Computed values

monoclinic SnZrK2S4 in No. 13 was studied in r2SCAN+rVV10, where its density equals 3.47 g/cm³, its E_compound − E_competing phases equals -8 meV atom⁻¹ and its E_coh equals 4.39 eV/atom.
triclinic ReBe2O5F in No. 2 was studied in r2SCAN+rVV10, where its modulus of elasticity in shear equals 27 GPa and its Young's modulus equals 65 GPa.
tetragonal Ir4BaB4 in No. 86 was studied in r2SCAN meta-GGA, where its mean atomic volume equals 13.4 Å³ per atom.
Within r2SCAN+U+rVV10, orthorhombic Mn3ZnF8 in No. 21 (remark: the magnetic order is undecided) is found to have a net magnetic moment μ of 0.42 μ_B/atom.
Within r2SCAN+rVV10, Y2PtTe2 in R-3m is found to have a calculated E_g of 0.00 eV.
half-Heusler PdScSb was studied in r2SCAN meta-GGA, where its enthalpy of formation equals -1.14 eV/atom.
rhombohedral cesium lead fluoride was studied in G0W0 from HSE06, where its lowest direct QP gap from one-shot GW starting from HSE06 equals 6.71 eV and its minimum direct gap minus fundamental gap (G0W0 on HSE06) equals 0.03 eV.
monoclinic Co11Li20O32 in No. 5 was studied in r2SCAN+U (remark: the magnetic order is undecided), where its net magnetic moment μ equals 0.08 μ_B/atom.
orthorhombic LiSi2B in No. 20 was studied in r2SCAN meta-GGA, where its mean atomic volume equals 13.1 Å³ per atom.
Within r2SCAN meta-GGA, CsPb in P42/n is found to have an enthalpy of formation of -0.22 eV/atom.
tetragonal CuCsF4 in No. 123 was studied in r2SCAN meta-GGA, where its maximum local magnetic moment equals 1.06 Bohr magnetons, its magnetization equals 0.00 T and its E(lowest non-FM order) − E(FM) equals -270 meV per magnetic atom.
Lu3Ni in Pnma was studied in DFT (PBE), where its enthalpy of formation equals -0.26 eV/atom.
Cs2Cu4ClF11 in P2/c was studied in r2SCAN meta-GGA, where its density equals 4.51 g/cm³, its E_compound − E_competing phases equals 20 meV atom⁻¹ and its E_coh equals 3.58 eV/atom.
Within r2SCAN meta-GGA, tetragonal Ga5FeU in No. 123 is found to have an enthalpy of formation of -0.31 eV/atom.
Ti7F27 in C2 was studied in r2SCAN+U, where its mean atomic volume equals 20.0 Å³ per atom.
Within r2SCAN meta-GGA, hexagonal manganese hexafluorozirconate (MnZrF6) in No. 194 is found to have a mean atomic volume of 17.4 Å³ per atom.
tetragonal HfGaLaBaO6 in No. 82 was studied in r2SCAN meta-GGA, where its mean atomic volume equals 13.1 Å³ per atom.
Within r2SCAN meta-GGA, trigonal VLi2O2 in No. 164 is found to have a bulk modulus B of 123 GPa.
monoclinic Cs3FeO5P in No. 9 was studied in r2SCAN+U, where its maximum local magnetic moment equals 3.25 Bohr magnetons, its magnetization equals 0.00 T and its E(lowest non-FM order) − E(FM) equals -50 meV per magnetic atom.
Within DFT (PBE), tetragonal V2La3N6 in No. 139 is found to have a modulus of elasticity in shear of 82.6 GPa and a Young's modulus of 210 GPa.
Within r2SCAN meta-GGA, orthorhombic WNbC2 in No. 62 is found to have an enthalpy of formation of -0.20 eV/atom.
Within r2SCAN meta-GGA, orthorhombic AuAgK2 in No. 63 is found to have a density of 5.27 g/cm³, an E_coh of 2.17 eV/atom and an electronic DOS g(E_F) of 0.198 per eV per atom.
Within DFT (PBEsol), rhombohedral AuCs3Se2 in No. 167 is found to have a net magnetic moment μ of 0.00 μ_B/atom.
Within HSE06 hybrid DFT, orthorhombic Zr2Hf4Ba5O17 in No. 65 is found to have an enthalpy of formation of -3.44 eV/atom.
UO2Cl2·H2O in P21/m was studied in r2SCAN+rVV10, where its calculated direct gap E_g^dir equals 2.48 eV.
UPt2GaGe in Cmme was studied in r2SCAN meta-GGA, where its density equals 13.61 g/cm³, its E_compound − E_competing phases equals 13 meV atom⁻¹, its E_coh equals 5.50 eV/atom and its electronic DOS g(E_F) equals 0.69 per eV per atom.
orthorhombic CaO6 in No. 70 was studied in r2SCAN meta-GGA, where its maximum local magnetic moment equals 0.31 Bohr magnetons, its magnetization equals 0.00 T and its E(lowest non-FM order) − E(FM) equals -1.5 meV per magnetic atom.
rhombohedral PtRaI6 in No. 148 was studied in r2SCAN+rVV10, where its calculated E_g equals 1.10 eV.
Within r2SCAN meta-GGA, cubic Os7Sc4As6 in No. 229 is found to have a calculated E_g of 0.00 eV.
Within DFT (PBE), monoclinic Cr2KO4 in No. 12 is found to have a density of 3.64 g/cm³, an E_compound − E_competing phases of 38 meV atom⁻¹, an E_coh of 5.01 eV/atom and an electronic DOS g(E_F) of 0.79 per eV per atom.
Within r2SCAN+U, AgCoF3 in Pnma is found to have a maximum local magnetic moment of 2.64 Bohr magnetons, a magnetization of 0.00 T and an E(lowest non-FM order) − E(FM) of -34.9 meV per magnetic atom.
Within r2SCAN meta-GGA, orthorhombic Co2MgY in No. 51 is found to have an enthalpy of formation of -0.10 eV/atom.